First-principles data

In3AlF6 in Fmmm; r2SCAN meta-GGA; splitting of the top two valence bands 0.24 eV
C4H3FN2O2 in P21/c; r2SCAN+rVV10; splitting of the top two valence bands 0.00 eV